Ti vacancy in a stack of monoclinic HfO2(010) between TiN(001) electrodes, interface 1, electrode-side interfacial plane, coordination 5 N + 1 O, 9.4×10^13 cm^-2 by HSE06 (remark: one site in one model; a hybrid's energy for a metal is a doubtful reference; not checked against measurements) -> formation energy at the electrode's Fermi level (against hcp Ti) 4.06 eV